Within HSE, an arsenic-for-hafnium substitution (As_Hf) in monoclinic HfO2 (most stable configuration of each charge state) (remark: not checked against measurements) is found to have a lowest principal value of the elastic dipole (positive if it expands the crystal) (charge +1, Fermi level at the valence band top) of -18.8 eV, a middle principal value of the elastic dipole (positive if it expands the crystal) (charge +1, Fermi level at the valence band top) of -5.5 eV and a highest principal value of the elastic dipole (positive if it expands the crystal) (charge +1, Fermi level at the valence band top) of 3.9 eV.

the aqueous reaction H2O2 + H16OSi10 (SMILES O[SiH]1[SiH]2[SiH2][SiH]3[SiH2][SiH]([SiH2]2)[SiH2][SiH]1[SiH2]3) → H2O + H16O2Si10 (SMILES O[SiH]1O[SiH]2[SiH2][SiH]3[SiH2][SiH]([SiH2]2)[SiH2][SiH]1[SiH2]3) (pure water as a continuum only, non-dissociated solutes at 1 mol/L) was studied in PBE0-D3(BJ)/SMD//B3LYP-D4 (remark: checked against only a few measurements), where its Gibbs energy of reaction at 25 °C equals -472.2 kJ/mol.

the gas-phase reaction SiH3CH2CHCH2 → CH2CHCH2 + SiH3 was studied in CCSD(T)//PBE0-D3(BJ) (remark: the program warned about an electronic state), where its reaction enthalpy at 298 K equals 300.6 kJ/mol.

Within ωB97M-V//ωB97X-D3(BJ), the gas-phase dissociation Br2 → Br + Br (parent molecule: bromine) (remark: not checked against measurements) is found to have a bond dissociation energy at 0 K of 1.79 eV.

Within transition-state theory on rev-vdW-DF2//r2SCAN+rVV10, the reaction MoO2Cl2 → MoO2Cl* + Cl* at a full inhibitor layer of bis(dimethylamino)dimethylsilane (bound by SiMe2(NMe2)2 → SiC6H17N2* + ½ H2; 2.0 per nm²), less one molecule per cell, on clean molybdenum (110) surface (1.54 nm² supercell, gas pressure 10 Pa) (remark: not checked against measurements; an upper limit; with estimated vibrations) is found to have a log10 of the net rate per site in s⁻¹, ignoring competing reactions (250 °C) of 4.2, a log10 of the net rate per site in s⁻¹, ignoring competing reactions (400 °C) of 4.2 and a log10 of the net rate per site in s⁻¹, ignoring competing reactions (550 °C) of 4.1.

Within rev-vdW-DF2//r2SCAN+rVV10, the reaction H* + H* → H2(g) (recombinative desorption) at the two atoms of one dimer (In-H and P-H) on mixed-dimer (2×4) reconstruction of otherwise bare InP(001) (lateral cell area of 2.77 nm²) (remark: r2SCAN+rVV10 missed its lab check on barriers) is found to have an activation barrier of 1.29 eV and a reverse barrier (from the adsorbed products) of 1.12 eV.

the gas-phase reaction RuO4 + SiF(OH)(OSiH3)2 → RuO3(OSiF(OSiH3)2)(OH) (second reactant: a molecular model of a silanol beside a fluoride; surface modeled: silica) was studied in transition-state theory with Eckart tunneling on PW6B95-D3(BJ)//ωB97X-D3(BJ) (remark: not checked against measurements), where its log10 of the rate constant in cm³ molecule⁻¹ s⁻¹ (100 °C, high-pressure limit) equals -31.6, its log10 of the rate constant in cm³ molecule⁻¹ s⁻¹ (200 °C, high-pressure limit) equals -28.2, its log10 of the rate constant in cm³ molecule⁻¹ s⁻¹ (300 °C, high-pressure limit) equals -26.0 and its log10 of the rate constant in cm³ molecule⁻¹ s⁻¹ (400 °C, high-pressure limit) equals -24.4.

Within RPBE-D3//r2SCAN+rVV10, HOAc on a clean In0.5Ga0.5As(110) surface (coverage 0.69 × 10¹⁴ cm⁻², molecular state) (remark: the same calculation in r2SCAN+rVV10 missed its lab check; the alloy is an ordered stand-in) is found to have an adsorption energy (negative if bound) of -0.69 eV.

Within DFT-LDA, ZrO2:Ti (Pca2₁, Ti on 12.5% of cation sites) ((001) film, biaxial strain ε = -2%, one quasi-random cation arrangement in a Zr28Ti4O64 cell) (remark: not checked against measurements) is found to have a mean static permittivity (at fixed strain) of 25.9, a static permittivity normal to the film (at fixed strain) of 27.6, a mean optical permittivity of 5.79, a static permittivity along the long axis a (at fixed strain) of 22.6, a static permittivity along b (at fixed strain) of 27.6 and a static permittivity along the polar axis c (at fixed strain) of 27.6.

Within r2SCAN-D4//ωB97X-D3(BJ), the gas-phase silylation ScCl3 + SiH4 → Sc(SiH3)Cl2 + HCl (remark: not checked against measurements; the saddle lies below the separated products) is found to have an activation enthalpy at 298 K (from separated reactants, singlet path) of 144.3 kJ/mol.

Within HSE, a platinum-for-silicon substitution (Pt_Si) in beta-Si3N4 (charge +1, spin 1/2, about Cs symmetry, nucleus: N with 2 Si at 1.74 Å and 1 Pt at 1.84 Å, 1.84 Å from the atom with the most spin) is found to have a principal ¹⁴N hyperfine value (smallest in size) of 0.76 MHz, a principal ¹⁴N hyperfine value (middle in size) of 6.87 MHz, a principal ¹⁴N hyperfine value (largest in size) of 28.3 MHz and a core-polarization part of the isotropic ¹⁴N hyperfine coupling of -4.69 MHz.

An O atom (bonded to N) of intact adsorbed NO on adsorbate-free Cu(111) (surface coverage 1.14 nm⁻²) was studied in RPBE ΔSCF on r2SCAN+rVV10 geometries, where its core-level O 1s binding energy (from the Fermi level, calibrated to one measured line) equals 530.61 eV.

Within TASK on r2SCAN geometries, 3C-SiC (space group F-43m) doped with 3.0×10²¹ cm⁻³ Bi occupying 6.25% of the Si sites (without spin-orbit coupling, periodic arrangement of neutral dopant atoms, undoped bulk r2SCAN cell dimensions) (remark: the same calculation in HSE06 missed its lab check) is found to have a Fermi level above the valence band edge of 2.964 eV, an optical effective mass of the electrons of 0.397 m_e and a unscreened plasma energy of 3.24 eV.

a wurtzite AlN(0001) thin film sandwiched between TiN(110) electrodes under short-circuit conditions (8 cation monolayers, single-domain state, abrupt contacts to rs-TiN strained onto the film) was studied in RPBE on r2SCAN+rVV10 geometries (remark: not checked against measurements; the electrode is strained by up to 6.0%), where its out-of-plane electric field in the film (negative if it opposes the polarization) equals -7.9 MV/cm.

Within detailed balance with unit sticking on r2SCAN+rVV10//rev-vdW-DF2, surface-bound CH3OH on silicon-terminated Mo5Si3(110) (remark: the same calculation in rev-vdW-DF2 missed its lab check on binding energies) is found to have a log10 of the desorption rate constant in s⁻¹ (200 °C) of 9.2, a log10 of the desorption rate constant in s⁻¹ (300 °C) of 10.4 and a log10 of the desorption rate constant in s⁻¹ (400 °C) of 11.3.

the aqueous equilibrium [Ag(NH3)(H2O)]⁺ ⇌ [Ag(NH3)(OH)] + H⁺ was studied in r2SCAN-D4/SMD//B3LYP-D4 with 12 explicit outer waters (remark: the same calculation in ωB97M-V/SMD missed its lab check; the method's mean absolute error on like measurements is 2.6 log units), where its pKa at 25 °C equals 5.0.

polar orthorhombic (Pca21) Hf0.5Zr0.5O2 with Ca on 3.12% of the cation sites and compensating vacancies on 1.56% of the O sites ((111) film at 0% biaxial strain, one quasi-random Zr16Hf15CaO63 cell, uniform polarization reversal through the tetragonal structure) was studied in HSE06 on r2SCAN+rVV10 geometries, where its computed band gap (at the transition state) equals 5.5 eV.

the gas-phase dissociative ionization e⁻ + SiMe(OH)3 → Si(OH)3 + CH3⁺ + 2 e⁻ was studied in PBE0-D3(BJ)//ωB97X-D3(BJ) (remark: not checked against measurements), where its thermochemical threshold energy at 0 K equals 13.98 eV.

Within r2SCAN-D4/SMD//B3LYP-D4 with no outer waters, the aqueous conversion of [Al(C6H5O7)(OH)(H2O)2]⁻ (octahedral, singlet, ligand bound by 1 alcohol OH and 2 carboxyl O, protonated at coordinated alcohol O) to [Al(C6H5O7)(OH)(H2O)]⁻ (trigonal bipyramidal, singlet, ligand bound by 1 alcohol O and 2 carboxyl O, protonated at carboxyl O) (balanced by liquid water; ligand, in any protonation state: citrate) (remark: not checked against measurements) is found to have a standard Gibbs energy change at 25 °C of 9.8 kJ/mol.

Within ωB97M-V/C-PCM//B3LYP-D4 with no outer waters, the reaction [RuO(O2)(OH)2(H2O)] + H2O2 ⇌ [RuO(HO2)(O2)(OH)(H2O)] + H2O in aqueous solution (ligand, in any protonation state: peroxide) (remark: not checked against measurements, and ωB97M-V/SMD's mean absolute error on binding constants is 8.1 log units; a ligand is largely a radical, so the oxidation state is only formal) is found to have a log10 of the equilibrium constant at 25 °C of 4.2.

a 3-atom Al cluster on bare ZrN(100) (lowest form found, unreacted with the surface) was studied in GGA-PBEsol (remark: the same calculation in r2SCAN+rVV10 missed its lab check), where its binding energy per atom against isolated adatoms (positive if bound) equals 0.28 eV, its energy to detach one atom as an isolated adatom equals 0.29 eV, its energy per atom relative to the bulk metal equals 0.16 eV and its binding energy per atom against free atoms (positive if bound) equals 3.65 eV.

polar orthorhombic (Pca21) Hf0.5Zr0.5O2 with La on 6.25% of the cation sites and compensating vacancies on 1.56% of the O sites ((111) film at 0% biaxial strain, one quasi-random Hf15Zr15La2O63 cell, uniform polarization reversal through the tetragonal structure) was studied in r2SCAN+rVV10 (remark: the tetragonal structure is distorted), where its mean travel of the anions relative to the cations equals 0.525 Å and its effective charge of an anion over its travel equals -1.96 e.

Within r²SCAN, the coincidence interface of Cu(111) with O-terminated α-quartz SiO2(0001) (domain-matched at 4:1 surface unit cells, 0° twist, SiO2 carrying strains of 2.8% and 2.8%) (remark: not checked against measurements; an idealized interface; the bare oxygen-rich face may have a lower form; the clean interface may be only metastable) is found to have a work of cleaving inside the Cu, leaving its interfacial layer attached of 3.17 J/m².

the second transition state in the aqueous cleavage of the Si-H bond of SiH(SiH3)2-H (a cluster model of silicon) by HO2⁻ (keeping its O-O bond) (3 further explicit waters, etchant at 1 mol/L, associative path; at this point: Si-H breaks and H transfer) was studied in ωB97M-V/SMD//B3LYP-D4, where its Si-H Wiberg bond order (bond to the leaving group) equals 0.23, its intrinsic atomic orbital charge on the central Si equals 0.56 e and its intrinsic atomic orbital charge on the leaving H equals -0.28 e.

The reaction [C4H9S]* + MoCl5 → Cl* + [C4H9S]MoCl4 at a full inhibitor layer of butanethiol (bound by BuSH + OH* → C4H9S* + H2O; 3.0 per nm²) on hydroxylated m-ZrO2(-111) with 4.5 bridging OH/nm² (slab cell with a surface area of 1.33 nm²) was studied in rev-vdW-DF2//r2SCAN+rVV10 (remark: not checked against measurements; in the adsorbed product the ligand only bridges to the surface), where its reaction energy (from the separated reactants to the adsorbed products) equals -1.91 eV.

gaseous HfCl (name: hafnium monochloride) was studied in ωB97M-V//ωB97X-D3(BJ), where its Hf 5d share of the extra electron's orbital in the relaxed anion equals 87 %, its share of the extra electron's orbital in the relaxed anion that lies outside the free atoms' occupied shells equals 11 % and its root-mean-square radius of the extra electron's orbital in the relaxed anion equals 1.7 Å.

Within CCSD(T)//ωB97X-D3(BJ), the gas-phase dissociative electron attachment e⁻ + GaMe(iPr) → GaMe + iPr⁻ (remark: not checked against measurements) is found to have a thermochemical threshold energy at 0 K of 1.26 eV.

Within HSE06 on r2SCAN geometries, an O atom (bonded to 2 Ga and 2 Zn at 1.88 to 2.12 Å) in amorphous InGaZnO_x (In/Ga/Zn molar ratio 2/3/1) (defect-free, melt-quenched sample 1) (remark: such values missed their lab check; a learned potential made the glass) is found to have a quadrupole coupling C_Q of ¹⁷O of -3.17 MHz.

Within r2SCAN+rVV10, GeBr4 on α-cristobalite SiO2(101) with 4.9 single silanols per nm² (coverage 0.61 × 10¹⁴ cm⁻², molecular state) is found to have a deformation energy of the surface of 0.12 eV, a deformation energy of the adsorbate of 0.02 eV, an interaction energy of the deformed adsorbate and surface of -0.66 eV, a nonlocal dispersion term of the adsorption energy of -0.34 eV, a zero-point energy change on adsorption of 0.01 eV and a highest harmonic wavenumber of the adsorbate of 333 cm-1.

Within BEEF-vdW on rescaled rev-vdW-DF2 geometries, one silicon atom replacing a host atom 4.0 Å beneath the (111) face of ferromagnetic nickel (remark: the same calculation in rev-vdW-DF2 missed its lab check on pure metals) is found to have a substitution energy (Si taken from solid Si, Ni returned to ferromagnetic solid Ni) of -1.47 eV.

The reaction Si-C + H2 → Si-H + H-C of one molecule with one Si-C bond in hydrogenated a-SiCN containing 39 atom % H (Si36N22C28H54 supercell) (TS geometry, one site chosen for a low TS energy (before reaction: bond length 1.95 Å, Si under attack bound to 2 N and 2 C, departing C bound to 1 H and 3 Si at 85°, 108° and 122° from the bond)) was studied in r2SCAN+rVV10 (remark: the glass is a bond-switching model), where its Bader charge of the attacked Si equals 2.87 e, its Bader charge of the leaving C equals -1.94 e, its Bader charge of the molecule's attacking H equals -0.16 e and its Bader charge of the transferred H equals 0.09 e.

the gas-phase reaction Ru(hfac)3 → Ru(hfac)2 + hfac (hfac: hexafluoroacetylacetonato) was studied in a collision-limit estimate on r2SCAN-D4//PBE0-D3(BJ) (remark: not checked against measurements), where its log10 of an upper bound on the high-pressure rate constant in s⁻¹ (200 °C) equals -17.4, its log10 of an upper bound on the high-pressure rate constant in s⁻¹ (300 °C) equals -10.6 and its log10 of an upper bound on the high-pressure rate constant in s⁻¹ (400 °C) equals -5.7.